formula & symmetry & functional & result \\
\hline
MnNiPd2 & No. 123 & r2SCAN meta-GGA & site moments (Mn) 4.02 μB; site moments (Ni) 0.83 μB; site moments (Pd) 0.31 μB \\
Ti4MnGa3 & No. 25 & r2SCAN meta-GGA & site moments (Mn) 3.14 μB \\
MnNi12Zn3 & P4/mmm & r2SCAN meta-GGA & site moments (Mn) 3.47 μB \\
Ti4Fe3Pt & No. 123 & r2SCAN meta-GGA & site moments (Ti) -0.67 μB; site moments (Pt) 0.14 μB \\
CoRhPt2 & No. 99 & r2SCAN meta-GGA & site moments (Co) 2.29 μB; site moments (Rh) 1.03 μB \\
La5SnSi2 & No. 140 & r2SCAN meta-GGA & site moments (Sn) -0.05 μB \\
Ba4CaCu2Cr4F28 & No. 5 & r2SCAN+U & site moments (Cu) -0.88 μB \\
Cu2AlF6 & No. 58 & r2SCAN+U & site moments (Cu) 0.43 μB \\
Ni2RhPd & No. 123 & r2SCAN meta-GGA & site moments (Ni) 0.98 μB; site moments (Rh) 0.97 μB; site moments (Pd) 0.32 μB \\
La2Y3Si4 & No. 14 & r2SCAN meta-GGA & site moments (La) 0.09 μB \\
MoPd12Au3 & No. 123 & r2SCAN meta-GGA & site moments (Mo) -0.31 μB \\
CePd3Ga8 & No. 166 & r2SCAN meta-GGA & site moments (Ce) 0.95 μB \\